compound  space group  case  method  remark  ω_max(Γ) [cm⁻¹]
FeCo2Pb  #225  lattice fixed to that of FeCo2Ge  PET-OMat-S (machine-learned potential)  without LO-TO splitting  278
MgZnSi  #216  lattice fixed to that of MgZnGa  DFT-HSE06  without LO-TO splitting  222
Cu2In  #15  -  HSE12s  without LO-TO splitting  197
KAuS2  #127  -  PET-OMat-S (machine-learned potential)  without LO-TO splitting  321
Si2CN4  #41  +0.5% biaxial strain parallel to (001)  r2SCAN+D4  without LO-TO splitting  2325
Sc2MoO6  I-42m  -  PET-OMat-S (machine-learned potential)  without LO-TO splitting  885
LaSc5O9  #8  -1.6% uniaxial strain parallel to [010]  DFT-PBEsol  without LO-TO splitting  671
ZnCo2Ga  #225  -  AM05  without LO-TO splitting  270